Simulation summary

We ran transition-state theory on optB88-vdW//r²SCAN+rVV10 (no better than guessing on published processes) on the initial uptake of trimethylaluminium after the inhibitor acetic acid (100 Pa; a full layer wherever it stays) on pristine Ru(0001) compared to a-Al$_2$O$_3$ with a surface OH density of 7.2 per nm² (10 Pa precursor partial pressure) (remark: r2SCAN+rVV10 missed its lab check on sticking probabilities; first steps on ideal surfaces, not a film's selectivity; one patch of a glass that a learned potential made; the slab has a lower form; this approach missed its lab check on selectivity; uptake on Al2O3 is rough; uptake on Ru(0001) may be too low) and found that its log10[uptake rate on Ru(0001) / uptake rate on Al$_2$O$_3$] at 250 °C is -8.9 and its log10[uptake rate on Ru(0001) / uptake rate on Al$_2$O$_3$] at 350 °C is -7.4.
We ran r²SCAN with semicore states on an In atom (bonded to 6 O at 2.11 to 2.47 Å) in amorphous InGaZnO4 (cooled at 3 K/ps) (defect-free, quenched sample 3) (remark: such values missed their lab check, which had only other elements; a learned potential made the glass) and found that its ¹¹⁵In quadrupolar coupling constant C_Q is -139 MHz.
We ran B2GP-PLYP-D3(BJ)//ωB97X-D3(BJ) on gas-phase C$_2$F$_3$⁺ production via e⁻ + CF$_2$CFCF$_2$ → C$_2$F$_3$⁺ + CF$_2$ + 2e⁻ (parent molecule: pentafluoroallyl radical) (remark: not checked against measurements; a ground state's spin is unsure) and found that its reaction threshold energy from thermochemistry at 0 K is 13.22 eV.
When the etch step *Hf + *OH + HBr(g) → *Hf-Br + H2O(g) (HBr turning OH into H2O) on aminated m-HfO$_2$(001) with 3.8 bridging NH$_2$ and 3.8 bridging OH per nm² (1.06 nm² surface cell) is calculated with RPBE//r²SCAN+rVV10 (remark: not checked against measurements; other bonds change too; the surface is metastable, as it has a lower form), the energy of reaction between the separated reactants and the separated products is 0.49 eV, the ΔE from separated reactants to adsorbed products, prior to desorption is -0.66 eV and the desorption energy (E$_{des}$) of the gas-phase product is 1.14 eV.
When Sb on Ga's site at the extrinsic stacking fault on (111) in GaAs in F-43m (charge 0, relative to its site in the bulk) is calculated with r²SCAN (VASP) (remark: not checked against measurements), the segregation energy E$_{seg}$ (negative if favorable) in locally cubic stacking, 1.2 Å from the fault center on the anion-face side is -0.176 eV, the relative energy of the site with local hexagonal stacking 2.0 Å from the fault midplane on the cation-face side is -0.090 eV, the site energy E$_{site}$ in hexagonal (ABA) stacking at a distance of 4.5 Å from the central plane of the fault in the anion-face direction is -0.087 eV, the relative energy of the site with local cubic stacking 5.3 Å from the fault midplane on the cation-face side is -0.182 eV and the relative energy of the site with local cubic stacking 8.6 Å from the fault midplane on the cation-face side is -0.012 eV.
We ran HSE06 on r²SCAN geometries on an O atom (neighbours Ga at 1.87 Å (which has 3 O), Zn at 1.96 Å (4 O), Zn at 2.08 Å (4 O), In at 2.18 Å (6 O); 2.85 Å from the defect) at an O vacancy (charge +1; the missing O was bonded to 3 Ga; nearest metals Ga at 1.8 Å, Ga at 1.9 Å, Ga at 2.1 Å, Zn at 2.7 Å and Ga at 3.6 Å) in amorphous multicomponent oxide with In, Ga and Zn cations in a mole ratio of 1:2:1 (remark: a learned potential made the glass; this form is never the stable one in HSE06) and found that its s contribution to the local spin moment in the PAW sphere is 0.007 electrons and its p contribution to the atom's net spin in its projector augmented-wave (PAW) sphere is 0.054 electrons.
When the gas-phase reaction MoOCl4 → MoCl4 + O is calculated with PBE0-D3(BJ) (remark: not checked against measurements), the bond dissociation enthalpy (BDE) at 298 K is 435.4 kJ/mol and the ΔS$_{rxn}$ at 298 K and 1 bar is 154 J/(mol K).
When a C atom (in C8H10ORu; bonded to O and Ru, and to 2 Ru of the surface) of reacted RuCpEt(CO)2 (split into C8H10ORu (on Ru) and CO (on Ru)) on bare Ru(0001) (coverage 0.99 per nm²) is calculated with r²SCAN+rVV10 (remark: other products may be lower), the d_C-O is 1.22 Å, the d_C-Ru is 1.93 Å, the min. C-Ru bond length (to surface) is 2.06 Å, the length of the longest bond from carbon to surface ruthenium is 2.61 Å and the vertical distance above the highest heavy atom of the adsorbate-free surface is 1.8 Å.
When gaseous AlMe2(NSi2H6) (name: (disilylamido)dimethylaluminium) is calculated with ωB97M-V//ωB97X-D3(BJ), the Al 3p weight in the excess-electron MO of the relaxed anion is 51 %, the Al 3s weight in the excess-electron MO of the relaxed anion is 18 %, the H 1s weight in the excess-electron MO of the relaxed anion is 6 %, the C 2p weight in the excess-electron MO of the relaxed anion is 5 %, the excess-electron orbital weight outside the occupied free-atom shells (relaxed anion) is 10 % and the root-mean-square orbital radius r$_{rms}$ of the excess electron (relaxed anion) is 2.3 Å.
When an additional lanthanum atom in the amorphous LaAlO$_3$ matrix (E$_F$ halfway between the valence and conduction band edges) is calculated with HSE06 on r²SCAN geometries (remark: not checked against measurements; a learned potential made the glass), the lowest-energy charge state is 3 e.
When dissociative electron attachment to gas-phase TiCl$_3$I yielding I⁻ and TiCl$_3$ is calculated with CCSD(T)//ωB97X-D3(BJ) (remark: not checked against measurements; some of this molecule's thresholds have a large triples correction), the reaction threshold energy from thermochemistry at 0 K is -0.45 eV.
When the aqueous cleavage of the B-N bond of B(OH)2-NHB(NH2)2 (a cluster model of boron nitride) by water (3 further explicit waters, in pure water, associative path) is calculated with DLPNO-CCSD(T)/CBS//B3LYP-D4 plus ωB97M-V/SMD solvation (remark: this method missed its lab check), the ΔG$_{RC}$ relative to isolated reactants (T = 25 °C) is 25.5 kJ/mol, the Gibbs free energy of the first intermediate (adduct) relative to the separated reactants at 25 °C is 67.5 kJ/mol, the ΔG(TS2, 3 H transfers) vs. separated reactants at 25 °C is 101.3 kJ/mol, the ΔG(IM2) relative to isolated reactants (adduct, T = 25 °C) is 16.1 kJ/mol, the Gibbs free energy of TS3 (B-N bond cleavage) relative to the separated reactants at 25 °C is 28.8 kJ/mol and the Gibbs free energy of the product complex relative to the separated reactants at 25 °C is -2.6 kJ/mol.
When an O atom (in a molecule with no bond to the surface; bonded to C and Si; one of 3 alike) of intact adsorbed SiPh(OMe)3 on CH$_3$-terminated amorphous SiO$_2$ (4.1 Si-CH$_3$ nm⁻²) (0.69 nm⁻² coverage) is calculated with r²SCAN+rVV10 (remark: one small patch, and a learned potential made the glass), the d_O-C is 1.43 Å, the d_O-Si is 1.63 Å and the vertical distance above the highest heavy atom of the adsorbate-free surface is 0.6 Å.
When (0001)-oriented wurtzite Al$_{0.67}$Sc$_{0.33}$N between short-circuited nitrogen-terminated VN(111) electrodes (idealized single-domain stack with sharp interfaces, film of 8 cation planes with minority cations ordered in zigzag chains, its in-plane lattice imposed on VN (NaCl prototype)) is calculated with LDA on r²SCAN+rVV10 geometries (remark: the same calculation in HSE06 missed its lab check; an electrode reconstructed; sensitive to spin), the electron Schottky barrier height with polarization pointing away from the interface is 1.89 eV, the electron SBH at the interface on the head side of the polarization vector is 1.85 eV, the hole SBH at the interface on the tail side of the polarization vector is 0.76 eV and the hole injection barrier at the electrode to which the polarization points is 0.80 eV.
When dissociative ionization of gas-phase SbOBr$_2$ by electron impact to give SbOBr⁺ + Br + 2e⁻ is calculated with CCSD(T)//ωB97X-D3(BJ) (remark: not checked against measurements), the reaction threshold energy from thermochemistry at 0 K is 10.91 eV.
When a loss peak (mostly the O-H stretch of hydrogen-bonded OH bonded to two Al) in the infrared difference spectrum (after less before, reacting groups only, field normal to the surface, 20 cm-1 line width) of the step O-MoF5* + H2O → O-MoF4(OH)* + HF (earlier: MoF6 binds at O-H and loses F as HF) on hydroxylated α-Al2O3(0001), with 15.3 bridging OH per nm² (1.4 nm² cell) is calculated with r²SCAN+rVV10 (remark: not checked against measurements; the product may have lower forms), the magnitude of the negative IR difference peak per cell, as the intensity of one line of equal height is 51 km/mol.